crystal; method; remark; result; lab value
Y on a Si(110) substrate; r²SCAN with HSE06 band edges; -; "electron barrier height 0.289 eV; hole barrier height 0.830 eV"; "Y on Si: Schottky barrier for electrons 0.39 eV (n-type; contact is a silicide of the listed metal), Schottky barrier for holes 0.68 eV ((100) face, p-type, polycrystalline contact, I-V)"
Cr(110)/polar orthorhombic hafnia-type HfO2(110) interface; r²SCAN+rVV10 with HSE06 band edges; -; electron barrier height 1.86 eV; -
rock-salt NbN(100)/NaF(100), lattice match 2; r²SCAN+rVV10 with HSE06 band edges; this method failed a lab check: a barrier's change between two metals on one substrate; "electron barrier height 2.20 eV; hole barrier height 6.64 eV"; -
InTe(111)/CdF2(111); r²SCAN+rVV10 with HSE06 band edges; this method failed a lab check: a barrier's change between two metals on one substrate; "electron barrier height 0.0915 eV; hole barrier height 5.13 eV"; -
YH2(110)/GaSb(110); r²SCAN+rVV10 with HSE06 band edges; this method failed a lab check: a barrier's change between two metals on one substrate; "electron barrier height 0.519 eV; hole barrier height 0.0950 eV"; -
Ir(111) on MgWO4(010) (wolframite structure); r²SCAN+rVV10 with HSE06 band edges; -; electron barrier height 1.21 eV; -
Ta2AlC(0001)/zinc-blende BN(110); r²SCAN+rVV10 with HSE06 band edges; this method failed a lab check: a barrier's change between two metals on one substrate; "electron barrier height 3.18 eV; hole barrier height 2.61 eV"; -
HgIn(10-14)/AlGaN2(110) [wurtzite (10-10)], lattice match 2; r²SCAN+rVV10 with HSE06 band edges; this method failed a lab check: a barrier's change between two metals on one substrate; "electron barrier height 2.04 eV; hole barrier height 2.35 eV"; -
Yb3Ge5 on a CdSe(0001) substrate; r²SCAN with HSE06 band edges; "this method failed a lab check: a barrier's change between two contacts on one III–V crystal; this method failed a lab check: a barrier's change between two nitrides or other such compounds on Si or Ge"; "electron barrier height -0.561 eV; hole barrier height 1.98 eV"; -
Au(111)/CaTiO3(100); r²SCAN+rVV10 with HSE06 band edges; this method failed a lab check: a barrier's change between two metals on one substrate; "electron barrier height 0.730 eV; hole barrier height 3.20 eV"; -
Mo on GaP(110); r²SCAN with HSE06 band edges; "this method failed a lab check: a barrier's change between two contacts on one III–V crystal; this method failed a lab check: a barrier's change between two nitrides or other such compounds on Si or Ge"; "electron barrier height 0.955 eV; hole barrier height 1.28 eV"; Mo on GaP: Schottky barrier for electrons 1.13 eV (300 K, n-type, highest reported value)
Pd5B2(100)/ZnPdF6(01-12); r²SCAN+rVV10 with HSE06 band edges; this method failed a lab check: a barrier's change between two metals on one substrate; "electron barrier height 1.79 eV; hole barrier height 2.11 eV"; -
LuPd(100)/NaF(100); r²SCAN+rVV10 with HSE06 band edges; this method failed a lab check: a barrier's change between two metals on one substrate; "electron barrier height 3.67 eV; hole barrier height 5.17 eV"; -
ErSi on a BeTe(110) substrate; r²SCAN with HSE06 band edges; "this method failed a lab check: a barrier's change between two contacts on one III–V crystal; this method failed a lab check: a barrier's change between two nitrides or other such compounds on Si or Ge; 4f levels left out"; "electron barrier height 1.34 eV; hole barrier height 1.06 eV"; -
Cu(111) on SnO2(100) (rutile structure); r²SCAN+rVV10 with HSE06 band edges; -; electron barrier height -0.148 eV; Cu on SnO2: Schottky barrier for electrons 0.47 eV (298 K, photoresponse)
Cu(111)/ScBO3(10-14); r²SCAN+rVV10 with HSE06 band edges; this method failed a lab check: a barrier's change between two metals on one substrate; "electron barrier height 2.09 eV; hole barrier height 4.23 eV"; -
Sc3InN(111)/AlN(0001)A; r²SCAN+rVV10 with HSE06 band edges; this method failed a lab check: a barrier's change between two metals on one substrate; "electron barrier height 2.61 eV; hole barrier height 3.03 eV"; -
FeCo(110)/BaSnO3(100), lattice match 2; r²SCAN+rVV10 with HSE06 band edges; this method failed a lab check: a barrier's change between two metals on one substrate; "electron barrier height -0.483 eV; hole barrier height 3.07 eV"; -
a-Al0.5P0.5O1.22N0.52 deposited on 4H-SiC; r²SCAN with hybrid band edges; "a learned potential made the glass; this method failed a lab check: barrier for electrons"; electron injection barrier 2.25 eV; -
Ba on a Si(001) substrate; r²SCAN with HSE06 band edges; this method failed a lab check: a barrier's change between two nitrides or other such compounds on Si or Ge; "electron barrier height 0.0713 eV; hole barrier height 1.05 eV"; -
TiTe2 contact to 1L MoSe2; r²SCAN+rVV10 with HSE06 band edges; this method failed a lab check: a barrier's change between two contacts, against spectra; "electron barrier height 1.14 eV; hole barrier height 0.663 eV"; -
K(100)/LiF(100); r²SCAN+rVV10 with HSE06 band edges; this method failed a lab check: a barrier's change between two metals on one substrate; "electron barrier height 3.91 eV; hole barrier height 7.94 eV"; -
Cmcm YGe3(010) on Fm-3m NaCl(100); r²SCAN+rVV10 with HSE06 band edges; this method failed a lab check: a barrier's change between two metals on one substrate; "electron barrier height 0.300 eV; hole barrier height 6.39 eV"; -
CaAg(010)/Cs2O(0001); r²SCAN+rVV10 with HSE06 band edges; this method failed a lab check: a barrier's change between two metals on one substrate; "electron barrier height 1.55 eV; hole barrier height 0.718 eV"; -